First-principles data

crystal	system	theory	remark	result
bare Si(100) p(2×2) surface with tilted dimers	surface Si atom (bonded to 3 Si, and to N of the adsorbate; 0.2 Å below the adsorbate-free surface's top heavy atom) beside reacted SiH3(NEt2) (split into SiH3 (on Si) and C4H10N (on Si)), at a coverage of 0.85/nm²	PBEsol ΔSCF on r²SCAN+rVV10 geometries	its lab check passed, but had no case like this; other products may be lower	Si 2p3/2 BE (vs. E<sub>vac</sub> of the adsorbate-free surface, one-point calibration to experiment) 104.87 eV; Si 2p3/2 core-level shift with respect to the substrate line 0.53 eV
α-cristobalite SiO<sub>2</sub>(101) slab terminated by 2.4 Me3SiO and 2.4 OH groups per nm² of surface	surface Si atom (bonded to O and 2 C, and to O of the adsorbate; 1.3 Å below the adsorbate-free surface's top heavy atom) beside reacted H2O2 (split into CH4O (with CH3 from the slab, with no bond to the surface) and OH (on Si)), at a coverage of 0.61/nm²	r²SCAN ΔSCF on r²SCAN+rVV10 geometries	its lab check passed, but had no case like this; one of several forms of this termination; other products may be lower	Si 2p3/2 BE (vs. E<sub>vac</sub> of the adsorbate-free surface, one-point calibration to experiment) 105.91 eV; Si 2p3/2 core-level shift with respect to the substrate line -1.93 eV; initial-state contribution to the Si 2p3/2 core-level shift relative to the substrate peak -1.83 eV; relaxation contribution to the Si 2p3/2 chemical shift with respect to the substrate peak -0.10 eV
bare NiSi (010) substrate (Pnma axes, b < a, c)	surface Si atom (bonded to 4 Ni and Si, and to O of the adsorbate; 0.1 Å above the adsorbate-free surface's top heavy atom) beside intact adsorbed SOCl2, at a coverage of 0.89/nm²	PBEsol ΔSCF on r²SCAN+rVV10 geometries	its lab check passed, but had no case like this; the thin slab distorts; the surface is metastable, as it has a lower form; at best metastable, as a reacted form is lower	silicon 2p3/2 electron binding energy below the Fermi level after calibration against a single experimental peak 100.16 eV; Si 2p3/2 core-level shift with respect to the substrate line 0.39 eV
bare β-Si3N4(10-10)	surface Si atom (bonded to 4 N; 0.7 Å below the surface's top heavy atom; one of 12 alike)	PBEsol ΔSCF on r²SCAN+rVV10 geometries	its lab check passed, but had no case like this	Si 2p3/2 core-electron binding energy (CEBE) relative to vacuum after calibration to a single measured line 106.85 eV; Si 2p3/2 core-level shift with respect to the substrate line -0.43 eV